Compound	Symmetry	Case	Method	Remark	Result
(110)-oriented Al5CoIr4 surface	P4/mmm, no. 123	film thickness 8.4 Å	GGA-PBEsol	-	average DOS within approximately ±0.2 eV of the Fermi level 0.496 states/eV per atom; spin polarization near E_F -6.31 %
Li4K2SbAs	Pmm2, no. 25	-	MACE-MPA-0 (machine-learned potential)	-	polycrystalline shear modulus in the Voigt-Reuss-Hill approximation 12.62 GPa; Young's modulus (Voigt–Reuss–Hill average) 31.61 GPa; highest zone-center phonon frequency of the computed cell 411.9 cm^-1; ΔE_mix vs. Pmmn KLi2As and Pmmn KLi2Sb 7.038 meV atom⁻¹; VRH Poisson's ratio 0.253; longitudinal wave velocity of the polycrystalline aggregate 3.950 km/s
(0001)-oriented ZrFe6Ge4 surface	R-3m, no. 166	film thickness 13.1 Å	r²SCAN	not the ground state	total magnetic moment per atom 1.51 Bohr magnetons per atom
NiPtTa4	-	slab model of the (101) surface, approximately 8 Å thick	LDA	-	E_vac − E_F 4.14 eV
Zn2IrGe	-	slab model of the (0001) surface, thickness: approx. 8 Å, indexing: ordered cell	HSE	doubtful	E_vac − E_F 3.86 eV
CrCoPt2	I4/mmm	(100) surface, 5.6 Å film	optPBE-vdW	not the ground state	total magnetic moment per atom 1.28 Bohr magnetons per atom
In7P6As	P1, no. 1	neutral phosphorus on the indium site (site 1 of 7), supercell of 28 atoms	TM	-	calculated HOMO-LUMO gap 0.036 eV
Ba2In2O5	Pmm2	Cd substituting for In (6-fold site), 12.5% Cd	HSE	-	calculated HOMO-LUMO gap 0.000 eV
NbTa3Ti4C8	P-1, no. 2	silicon substituting for carbon (site 4 of 4), site fraction 1/16	r²SCAN	-	a 3.147 Å; length of lattice vector b 5.453 Å; unit-cell parameter c 10.41 Å; doped-site bond distance d_avg, averaged over the 6 nearest neighbours 2.367 Å; change in cell volume per atom 3.142 %
Sc3Ru4In	C2/m	-	PET-OMat-S (machine-learned potential)	-	V/N 16.6 A^3/atom
(100)-oriented Zn3Cd2SSe4 surface	C2, no. 5	film thickness 18.2 Å	GGA-PBEsol	-	E_vac − E_VBM 5.51 eV
Rb4Au2SbBi	Amm2, no. 38	neutral gold on the antimony site, supercell of 32 atoms	HSE	-	calculated HOMO-LUMO gap 0.000 eV